amorphous Ga-Zn oxide (Ga:Zn = 1:5), Zn atom (bonded to 4 O; 3.84 Å from the defect) (the lower in coupling of 2 such) at an O vacancy holding one H (charge -1; as H on metal; the missing O was bonded to 1 Ga and 2 Zn; nearest metals Ga at 1.5 Å, Zn at 1.5 Å, Zn at 1.9 Å, Zn at 3.1 Å and Zn at 3.2 Å) | HSE06 on r2SCAN geometries (remark: such values missed their lab check; a learned potential made the glass; it may ionize in a larger cell; metals trap two of the electrons, and in HSE06 such forms are almost never as stable as charge +1; the sign means little, as η is near 1) | nuclear quadrupole coupling constant C_Q of ⁶⁷Zn: 21.7 MHz
a-InZnO (In:Zn = 1:1), Zn atom (bonded to 4 O at 1.90 to 2.02 Å), non-defective cell, melt-quench realization 7 | HSE06 on r2SCAN geometries (remark: such values missed their lab check; a learned potential made the glass) | nuclear quadrupole coupling constant C_Q of ⁶⁷Zn: 15.0 MHz
amorphous In-Zn oxide (In:Zn = 1:5), Zn atom (bonded to 4 O; 3.38 Å from the defect) at interstitial H (charge -1; as H on metal; nearest metals Zn at 1.6 Å, In at 1.9 Å, Zn at 2.2 Å, Zn at 3.1 Å and In at 3.2 Å) | HSE06 on r2SCAN geometries (remark: such values missed their lab check; a learned potential made the glass; usually not the lowest form at this charge; includes a lasting rearrangement of the glass) | nuclear quadrupole coupling constant C_Q of ⁶⁷Zn: 26.8 MHz
amorphous Ga-Zn oxide (Ga:Zn = 2:1), Zn atom (bonded to 4 O; 3.54 Å from the defect) at interstitial H (charge +1; as a hydroxyl; nearest metals Zn at 2.3 Å, Ga at 2.4 Å, Ga at 2.9 Å, Zn at 3.0 Å and Ga at 3.1 Å) | DFT-r2SCAN (remark: such values missed their lab check; a learned potential made the glass; includes a lasting rearrangement of the glass) | nuclear quadrupole coupling constant C_Q of ⁶⁷Zn: 38.5 MHz | asymmetry parameter η of the electric field gradient tensor: 0.30
a-GaZnO (Ga:Zn = 1:1), Zn atom (bonded to 4 O; 3.94 Å from the defect) at an O vacancy (charge +2; the missing O was bonded to 1 Ga and 2 Zn; nearest metals Zn at 2.5 Å, Zn at 2.5 Å, Ga at 2.8 Å, Ga at 3.1 Å and Ga at 3.4 Å) | DFT-r2SCAN (remark: such values missed their lab check; a learned potential made the glass; includes a lasting rearrangement of the glass) | nuclear quadrupole coupling constant C_Q of ⁶⁷Zn: 16.6 MHz | asymmetry parameter η of the electric field gradient tensor: 0.07
a-GaZnO (Ga:Zn = 1:2), Zn atom (neighbours O at 1.87, 1.98, 1.99 and 2.22 Å; nearest metal Zn at 2.72 Å; 3.55 Å from the defect) at interstitial H (charge +1; as a hydroxyl; nearest metals Zn at 2.4 Å, Zn at 2.5 Å, Zn at 2.6 Å, Zn at 3.2 Å and Zn at 3.2 Å) | HSE06 on r2SCAN geometries (remark: such values missed their lab check; a learned potential made the glass) | nuclear quadrupole coupling constant C_Q of ⁶⁷Zn: 28.4 MHz | asymmetry parameter η of the electric field gradient tensor: 0.70
amorphous In-Ga-Zn-O (In:Ga:Zn = 1:1:4), Zn atom (bonded to 4 O; 3.91 Å from the defect) at an O vacancy with one H 2.9 Å away (charge -1; as H on metal; the missing O was bonded to 4 Zn; the metals nearest to the vacant site are Zn at 1.1 Å, Zn at 1.6 Å, Zn at 2.2 Å, Zn at 3.2 Å and Zn at 3.3 Å) | LAK on r2SCAN geometries (remark: such values missed their lab check; a learned potential made the glass; metals trap two of the electrons, and in HSE06 such forms are almost never as stable as charge +1; includes a lasting rearrangement of the glass; the sign means little, as η is near 1) | nuclear quadrupole coupling constant C_Q of ⁶⁷Zn: -29.9 MHz
InGaZnO4 (amorphous), Zn atom (bonded to 5 O; 2.41 Å from the defect) at an O vacancy with one H 2.4 Å away (charge -1; as H on metal; the missing O was bonded to 3 In and 1 Ga; the metals nearest to the vacant site are Ga at 1.4 Å, In at 1.9 Å, In at 2.1 Å, In at 2.5 Å and Ga at 3.4 Å) | DFT-r2SCAN (remark: such values missed their lab check; a learned potential made the glass; it may ionize in a larger cell; metals trap two of the electrons, and in HSE06 such forms are almost never as stable as charge +1; the sign means little, as η is near 1) | nuclear quadrupole coupling constant C_Q of ⁶⁷Zn: 5.6 MHz | asymmetry parameter η of the electric field gradient tensor: 0.95
amorphous In-Ga-Zn-O (In:Ga:Zn = 2:1:3), Zn atom (bonded to 5 O at 1.88 to 2.32 Å), non-defective cell, melt-quench realization 6 | HSE06 on r2SCAN geometries (remark: such values missed their lab check; a learned potential made the glass) | nuclear quadrupole coupling constant C_Q of ⁶⁷Zn: -32.5 MHz
amorphous In-Zn oxide (In:Zn = 1:2), Zn atom (bonded to 4 O at 1.95 to 2.01 Å), defect-free, quenched sample 5 | DFT-r2SCAN (remark: such values missed their lab check; a learned potential made the glass) | nuclear quadrupole coupling constant C_Q of ⁶⁷Zn: 7.1 MHz | asymmetry parameter η of the electric field gradient tensor: 0.47
amorphous In-Ga-Zn-O (In:Ga:Zn = 1:3:6), Zn atom (bonded to 4 O; 3.02 Å from the defect) at interstitial H (charge +1; as a hydroxyl; nearest metals Zn at 2.5 Å, Ga at 2.7 Å, In at 2.8 Å, Zn at 3.0 Å and Zn at 3.1 Å) | LAK on r2SCAN geometries (remark: such values missed their lab check; a learned potential made the glass; the sign means little, as η is near 1) | nuclear quadrupole coupling constant C_Q of ⁶⁷Zn: -14.9 MHz
a-InZnO (In:Zn = 2:1), Zn atom (bonded to 3 O at 1.89 to 1.94 Å), non-defective cell, melt-quench realization 3 | DFT-r2SCAN (remark: such values missed their lab check; a learned potential made the glass) | nuclear quadrupole coupling constant C_Q of ⁶⁷Zn: 50.8 MHz | asymmetry parameter η of the electric field gradient tensor: 0.06